DFT results

At the PBEsol on r2SCAN+rVV10 geometries level, a free-standing (011) film of 8 cation layers cut from polar orthorhombic (Pca21) HfO2 (polar axis c, with 2 × (F⁻ added on the positive face and O replaced by F on the negative face) per 37 Å² cell) (remark: not checked against measurements) shows an energy of the crystal that it was cut from relative to the bulk monoclinic (P21/c) phase of 60.0 meV per cation.

At the PBEsol at r2SCAN's lattice level, the C–H complex (C_O–Hᵢ) in ordered Hf₀.₅Zr₀.₅O₂ (Pc, monoclinic) (polar orthorhombic phase, Hf and Zr in alternate (001) planes, charge +1, at a 3-fold site of O, C1 symmetry, local vibrational mode: the 3rd highest of 4, a bend or wag of H across its bond to C) (remark: the structure may be metastable in r2SCAN) shows a harmonic wavenumber of 836 cm-1.

At the r2SCAN meta-GGA level, a free-standing (111) slab, 0.47 nm thick, of Ag (metallic silver) (Fm-3m, cubic) (2 atomic layers) shows a density of states at the Fermi level of 0.279 states/(eV atom).

At the LAK on r2SCAN geometries level, an O atom (bonded to 2 Ga and 1 Zn at 1.83 to 2.05 Å) in amorphous InGaZnO4 of low density (4.75 g/cm³) (defect-free, quenched sample 6) (remark: such values missed their lab check; a learned potential made the glass) shows a quadrupole coupling C_Q of ¹⁷O of 4.70 MHz.

At the r2SCAN meta-GGA level, interstitial S in TiSi2 (Fddd) (most stable site, S takes a site of Si and pushes that atom out, S next to 5 Ti and 4 Si, host Si displaced off the lattice sites) shows a shortest S-Ti distance of 2.50 Å, a shortest S-Si distance of 2.62 Å and a distance of S from the nearest ideal Si site (a vacated one) of 0.05 Å.

According to LC-ωPBE-D3(BJ)/SMD//B3LYP-D4, the reaction HF + SiF(CH₂SiH₃)₃ → SiH₃(CH₃) + SiF₂(CH₂SiH₃)₂ in aqueous solution (undissociated molecules at 1 mol/L in pure water, no explicit solvent) (remark: checked against only a few measurements; the continuum hydrates HF too weakly) has a Gibbs energy of reaction at 25 °C of -120.3 kJ/mol.

At the r2SCAN+rVV10 level, COS adsorbed on a free monolayer of MoS2 (coverage 0.72 per nm², intact) shows a net Bader charge on the adsorbate of 0.00 e and a vacuum level shift on adsorption of -0.06 eV.

At the harmonic transition-state theory on rev-vdW-DF2 level, the reaction CH* → C* + H* on Mo/N-terminated β-Mo2N(001) (remark: this method missed its lab check on barriers) shows a log10 of the forward rate constant in s⁻¹ (200 °C) of 8.4, a log10 of the forward rate constant in s⁻¹ (300 °C) of 9.2, a log10 of the forward rate constant in s⁻¹ (400 °C) of 9.8 and a log10 of the backward rate constant in s⁻¹ (300 °C, per site at unit coverages) of 6.0.

According to r2SCAN meta-GGA, Au substituting for Si at the Σ19 (331)[1-10] symmetric tilt grain boundary in diamond-cubic Si (most stable site, charge 0, one solute atom per 0.97 nm²) has a shortest Au-Si distance from the solute of 2.43 Å, a Bader charge of the Au solute of -1.03 e, a Hirshfeld magnetic moment of the Au solute of 0.04 μB and a Voronoi volume of the Au solute of 23.4 Å³.

According to PBE0-D3(BJ)//ωB97X-D3(BJ), the gas-phase ion-pair formation e⁻ + GaMe2(CH2Ph) → GaMe2⁺ + CH2Ph⁻ + e⁻ (remark: not checked against measurements) has a thermochemical threshold energy at 0 K of 7.72 eV.

According to optB88-vdW//rev-vdW-DF2, the SiOC(CH₃)(CHC(CH₃)(O)) surface species on Ir(111) (remark: the same calculation in rev-vdW-DF2 missed its lab check) has a formation energy (against CH4(g), H2O(g), SiH4(g) and H2(g)) of 2.32 eV.

At the r2SCAN-D4//ωB97X-D3(BJ) level, the gas-phase dissociation nBuSH → nBu + SH (parent molecule: 1-butanethiol) (remark: not checked against measurements) shows a bond dissociation energy at 0 K of 2.89 eV.

At the r2SCAN ΔSCF on r2SCAN+rVV10 geometries level, a surface O atom (bonded to H and Zr, and to Si of the adsorbate; 0.5 Å above the adsorbate-free surface's top heavy atom) beside reacted SiH2Cl2 (split into SiH2 (on O) and 2 × Cl (on Zr)) on ZrO₂(-111) (monoclinic, hydroxylated, bridging OH at 4.5 nm⁻²) (coverage 0.75 per nm²) (remark: its lab check passed, but had no case like this; other products may be lower) shows a core-level O 1s binding energy (from the vacuum level of the adsorbate-free surface, calibrated to one measured line) of 537.59 eV, a core-level O 1s binding-energy shift (relative to the substrate's own line) of 2.93 eV, an initial-state part of the O 1s shift (relative to the substrate's own line) of 1.45 eV and a final-state (screening) part of the O 1s shift (relative to the substrate's own line) of 1.48 eV.

At the rev-vdW-DF2 level, CO2 adsorbed on Ru(10-15) shows a zero-point energy change on adsorption of -0.02 eV, a net Bader charge on the adsorbate of -0.96 e, a work function change on adsorption (one adsorbate per 1.35 nm²) of 0.17 eV and a highest harmonic wavenumber of the adsorbate of 1331 cm-1.

At the ωB97M-V/SMD//B3LYP-D4 level, the aqueous cleavage of the Si-O bond of Si(OH)3-OSiH3 (a cluster model of SiO2) by F⁻ (1 further explicit water, etchant at 1 mol/L, associative path) (remark: this method missed its lab check; with so few waters the separated reactants lie too high, so the etchant seems too reactive) shows a Gibbs energy of the reactant complex relative to the separated reactants (25 °C) of -16.9 kJ/mol, a Gibbs energy of the first transition state relative to the separated reactants (Si-F forms, 25 °C) of 3.0 kJ/mol, a Gibbs energy of the intermediate relative to the separated reactants (adduct, 25 °C) of -18.9 kJ/mol, a Gibbs energy of the second transition state relative to the separated reactants (Si-O breaks, 25 °C) of 20.8 kJ/mol and a Gibbs energy of the product complex relative to the separated reactants (25 °C) of 1.0 kJ/mol.

At the RPBE//rev-vdW-DF2 level, Al(CH₃)₃* + TiI₄* -> Al(CH₃)₃I* + TiI₃* on γ-TiAl(110) with Al termination (remark: this method puts whole depositions too far uphill; may include the slab's own magnetism; an adsorbed state has a lower form, perhaps behind a barrier) shows a reaction energy (each species adsorbed separately) of -1.01 eV.

According to HSE06-D3(BJ)//r2SCAN+rVV10, the reaction O-H* + Ru(EtCp)2 → O-Ru(EtCp)* + EtCpH (Ru(EtCp)2 = bis(ethylcyclopentadienyl)ruthenium) at a full inhibitor layer of butyl(dimethylamino)dimethylsilane (bound by SiMe2(nBu)(NMe2) + H* → SiC6H15* + C2H7N; 2.1 per nm²) on amorphous SiO2 with 4.1 OH per nm² (1.45 nm² cell) (remark: not checked against measurements; one patch of a glass that a learned potential made; the slab has a lower form) has a reaction energy (from the separated reactants to the adsorbed products) of 1.61 eV.

At the RPBE on r2SCAN+rVV10 geometries level, a shorted capacitor of tetragonal (P4mm) PbZr0.5Ti0.5O3 (001) between Ag(001) electrodes (17 cation planes thick, ending in PbO, ordered alloy, fcc Ag strained to fit the film, single domain) (remark: not checked against measurements; an interface reacted) shows an out-of-plane electric field in the film (negative if it opposes the polarization) of -1.1 MV/cm.

According to rev-vdW-DF2//r2SCAN+rVV10, the reaction Cl(surface) + HF(g) → F(surface) + HCl(g) on Si₀.₅Ge₀.₅(100)-(2×1) with one Cl per dimer atom, after substituting F for 4.9 Cl per nm² (1.23 nm² cell) (remark: r2SCAN+rVV10 missed its lab check on metals; a rebuilt layer, which a real surface needn't reach; one random arrangement of the alloy) has a mean reaction energy (from zero up to this coverage) of -0.13 eV and a mean reaction energy (from 3.3 per nm² up to this coverage) of -0.13 eV.

At the RPBE//rev-vdW-DF2 level, the reaction Ni(dmap)* + O* → Ni(CH3N(CH2)CH2CH(CH3)O)* + OH* on Ni(111) (dmap: 1-dimethylamino-2-propoxide) shows an activation barrier from the separately adsorbed reactants of 1.65 eV.

According to r2SCAN+rVV10, polar orthorhombic (Pca21) HfO2 with Gd on 12.5% of the cation sites and compensating vacancies on 3.12% of the O sites (stress-free, one quasi-random Hf28Gd4O62 cell, uniform polarization reversal with the polar and spacer layers swapping roles) (remark: this method missed its lab check; real films switch at far lower fields) has an intrinsic coercive field from the path's steepest slope (forward) of 9.8 MV/cm and an intrinsic coercive field from the path's steepest slope (backward) of 2.6 MV/cm.

According to rev-vdW-DF2//r2SCAN+rVV10, an inhibitor layer of acetylacetone (enol) (bound by Hacac + NH2* → C5H7O2* + NH3) on a-Si₃N₄ slab terminated by NH₂ (4.3 nm⁻²) and NH (4.3 nm⁻²) (1.16 nm² cell) (remark: r2SCAN+rVV10 missed its lab check on layers' densities and losses; one patch of a glass that a learned potential made; the slab has a lower form; this layer may not form) has a saturation coverage (until sites run out or further molecules gain over 0.5 eV less than the first) of 3.4 molecules per nm².

At the r2SCAN+SOC level, cubic Laves phase Al₂Lu (Fd-3m, cubic) (remark: not checked against measurements) shows a Fermi surface area summed over both spins of 21.4 Å⁻², a mean Fermi velocity of 5.42 ×10⁵ m/s and a density of states at the Fermi level of 0.559 states/(eV atom).

At the transition-state theory on rev-vdW-DF2//r2SCAN+rVV10 level, the reaction Zr(NMe2)4 → C8H23N4Zr* + H* (by C-H scission; Zr(NMe2)4 = tetrakis(dimethylamido)zirconium) at a full inhibitor layer of acetic acid (bound by AcOH → C2H3O2* + ½ H2; 6.7 per nm²), less one molecule per cell, on clean Cu(111) surface (1.48 nm² cell, gas at 10 Pa) (remark: not checked against measurements; an unconfirmed saddle; assumes that the H is carried off; the inhibitors move aside, over an unknown barrier; with estimated vibrations) shows a log10 of the net rate per site in s⁻¹, ignoring competing reactions (150 °C) of -1.9, a log10 of the net rate per site in s⁻¹, ignoring competing reactions (250 °C) of -2.4 and a log10 of the net rate per site in s⁻¹, ignoring competing reactions (350 °C) of -2.7.